Computed values

Task: estimate the r2SCAN result for a Zn atom (bonded to 4 O; to 5 O without the defect; 2.28 Å from the defect) at an O vacancy (charge 0; the missing O was bonded to 1 In, 1 Ga and 2 Zn; nearest metals Ga at 1.5 Å, Zn at 1.5 Å, Zn at 2.3 Å, In at 2.7 Å and Ga at 3.4 Å) in amorphous mixed oxide of indium, gallium and zinc in the atomic proportions 1:3:2 (remark: such values missed their lab check; a learned potential made the glass).
Answer: ⁶⁷Zn NQCC (C_Q) 27.3 MHz and asymmetry ηQ of the quadrupole coupling tensor 0.71

Task: estimate the HSE06 on r²SCAN geometries result for a Zn atom (neighbours O at 2.01, 2.04, 2.10 and 2.10 Å; H at 1.84 and 2.00 Å; nearest metal In at 2.97 Å; 1.84 Å from the defect) at an O vacancy holding two H (charge 0; as two H on metals; the missing O was bonded to 2 In, 1 Ga and 1 Zn; nearest metals Zn at 2.0 Å, Ga at 2.4 Å, In at 2.5 Å, In at 2.5 Å and Ga at 3.3 Å) in amorphous InGaZnO4 of low density (4.75 g/cm³) (remark: such values missed their lab check; a learned potential made the glass; the sign means little, as η is near 1).
Answer: ⁶⁷Zn NQCC (C_Q) 8.8 MHz and asymmetry ηQ of the quadrupole coupling tensor 0.95

Task: estimate the r2SCAN result for a Zn atom (bonded to 4 O; 2.16 Å from the defect) at interstitial H (charge -1; as a hydroxyl; nearest metals Zn at 2.2 Å, Zn at 2.3 Å, In at 2.5 Å, In at 2.6 Å and In at 2.6 Å) in amorphous In-Zn-O with In:Zn = 1:3 (remark: such values missed their lab check; a learned potential made the glass; it may ionize in a larger cell; metals trap two of the electrons, and in HSE06 such forms are almost never as stable as charge +1; includes a lasting rearrangement of the glass).
Answer: ⁶⁷Zn NQCC (C_Q) 17.9 MHz and asymmetry ηQ of the quadrupole coupling tensor 0.59

Task: estimate the LAK on r²SCAN geometries result for a Zn atom (bonded to 4 O; 2.10 Å from the defect) at an O vacancy (charge 0; the missing O was bonded to 2 Ga and 1 Zn; nearest metals Ga at 1.4 Å, Ga at 1.4 Å, Zn at 2.1 Å, In at 3.1 Å and Zn at 3.2 Å) in amorphous mixed oxide of indium, gallium and zinc in the atomic proportions 1:1:2 (remark: such values missed their lab check; a learned potential made the glass).
Answer: ⁶⁷Zn NQCC (C_Q) 15.3 MHz